compound & system & functional & remark & result \\
\hline
interstitial O near the interface of SiO$_{2}$ with GaN of either polarity & 0.2 Å into the GaN from interface 1, the Ga face, (0001), of GaN against SiO2, bonded to 4 Ga at charge +2, bonded to 3 Ga at charge -2 & HSE06 hybrid DFT & one site in one model; the defect moves or rebonds away from this site; its depth differs with its charge; this method missed its lab check & isotropic N-14 hyperfine coupling of the atom with the most spin (charge state +1) 36.5 MHz \\
oxygen vacancy with incorporated nitrogen near the interface between amorphous HfO$_{2}$ and the amorphous InGaZn$_{4}$O$_{7}$ beneath it & within non-crystalline HfO$_{2}$, 0.2 Å from interface no. 1 & HSE06 hybrid DFT & one site in one model; this method missed its lab check & isotropic N-14 hyperfine coupling of the atom with the most spin (charge state +2) 25.0 MHz \\
a Ga vacancy near the interface of pseudomorphic Al0.5Ga0.5N on GaN(0001) & 1.0 Å into the Al0.5Ga0.5N from interface 2, the N face, (000-1), of GaN against Al0.5Ga0.5N, at a site bonded to 4 N & HSE06 hybrid DFT & one site in one model; this method missed its lab check & isotropic N-14 hyperfine coupling of the atom with the most spin (charge state 0) 10.5 MHz \\
V_O–N pair near the amorphous Al$_{2}$O$_{3}$/β-Ga$_{2}$O$_{3}$(-201) heterointerface & within non-crystalline Al$_{2}$O$_{3}$, 0.7 Å from interface no. 2 & HSE06 hybrid DFT & one site in one model; this method missed its lab check & isotropic N-14 hyperfine coupling of the atom with the most spin (charge state 0) 27.6 MHz \\